Computed values

When a (110)-oriented Rh₃Te₂ surface (Cmcm) is calculated with DFT-r2SCAN, the r²SCAN ΔE_ads(H) is -0.501 eV, the r2SCAN Ead(CO) is -1.80 eV and the ΔE(H*) − ΔE(CO*) computed with r2SCAN is 1.30 eV.

When the (130) surface of LaHf4N6 (Cmcm) (slab: large) is calculated with DFT-r2SCAN, the r²SCAN ΔE_ads(H) is -0.543 eV.

When a (201)-oriented Nb₃Ge₂ surface (P4/mbm) (slab: large) is calculated with DFT-r2SCAN, the r²SCAN ΔE_ads(H) is -1.09 eV.